Calculated properties

SiHI3 adsorbed on Si-terminated ZrSi2(021) (axes c < a < b); detailed balance with unit sticking on r2SCAN+rVV10//rev-vdW-DF2 (remark: the same calculation in rev-vdW-DF2 missed its lab check on binding energies; some starts fell apart, so it may be short-lived); log10(k_des/s⁻¹) at 200 °C 10.1; log10(k_des/s⁻¹) at 300 °C 11.3; log10(k_des/s⁻¹) at 400 °C 12.0
gas-phase reaction GeMe3(OiPr) → GeMe2(OiPr) + Me; PBE0-D3(BJ); Ge-C bond length to the leaving ligand in the reactant 1.947 angstrom; summed Wiberg-Mayer bond order to the departing ligand 0.88; inverse compliance constant of the breaking bond 257 N/m; Bader fragment charge of the leaving ligand before dissociation -0.39 e; D_e (frozen fragment geometries) 374 kJ mol⁻¹